When AlIn5As6 [P-31m] is calculated with PET-OMAD-S (machine-learned potential), the GH is 16.15 GPa, the isotropic Young's modulus in the Voigt–Reuss–Hill (VRH) scheme is 44.81 GPa, the highest Γ-point phonon frequency of the simulation cell is 211.5 cm⁻¹, the energy relative to the composition-weighted average of AlAs and InAs in their P63/mmc forms is 18.53 meV per atom, the Poisson's ratio νH in the Hill approximation is 0.388 and the polycrystalline longitudinal sound velocity is 3.671 km s⁻¹.
We ran PET-MAD-S 1.6 (machine-learned potential) on SnCa4GeP4 [Cm] and found that its highest Γ-point phonon frequency of the simulation cell is 311.3 cm⁻¹.
When Ti3Si4C7 [R3m] (+2% biaxial strain in the (10-10) plane) is calculated with r2SCAN+D3(BJ), the atomic volume is 11.7 Å3/atom.
We ran DFT-PBEsol on TiAg3Se4 [P-43m] and found that its atomic volume is 28.4 Å3/atom.
When ZnHgSe2 [I-42d] is calculated with MACE-MPA-0+D3(BJ) (machine-learned potential), the atomic volume is 25.9 Å3/atom.
When In3AsS2 [Immm] is calculated with SevenNet-0 (machine-learned potential), the bulk modulus K is 51 GPa.
We ran hybrid DFT (HSE06) on CdCuKS2 [Cmme] and found that its calculated density is 3.660 g cm⁻³, its mean nearest-neighbour distance is 2.467 Å, its cell length a is 6.690 Å, its b is 13.92 Å, its unit-cell parameter c is 5.441 Å and its average nearest-neighbor distance around K (CN = 18) is 3.886 Å.
We ran SevenNet-l3i5 (machine-learned potential) on AlTlZnSeTe3 [P1] and found that its GH is 12.04 GPa, its isotropic Young's modulus in the Voigt–Reuss–Hill (VRH) scheme is 31.49 GPa, its Poisson's ratio νH in the Hill approximation is 0.308, its polycrystalline longitudinal sound velocity is 2.782 km s⁻¹, its polycrystalline transverse sound velocity is 1.465 km s⁻¹ and its Debye temperature from elastic constants is 153.5 K.